DFT results

Calculations on ZnInGaTe2S2 in P1 with SOGGA yield a volume of 25.9 Å³/atom.
With PET-OMat-S (machine-learned potential), we obtain for Ta2NbPt3Al6 intermetallic in Cmmm a volume of 15.7 Å³/atom.
With PBEsol, we obtain for CaNiCuSi in P63mc a volume of 16.9 Å³/atom.
With HISS, we obtain for VIr3Al2 intermetallic in P4/mmm a volume of 13.2 Å³/atom.
Calculations on ZrIn2Ga in I4/mmm (at 1.5 GPa) with TPSS yield a volume of 20.2 Å³/atom.
Calculations on Mg3ZnO4 in Cmmm (-1% biaxial strain in the (001) plane) with PET-MAD-S 1.6 (machine-learned potential) yield a volume of 9.2 Å³/atom.
Calculations on KCaSb in P4/nmm with PBEsol yield a volume of 38.0 Å³/atom.
Calculations on BaPtSb in P-6m2 with PBEsol yield a volume of 28.8 Å³/atom.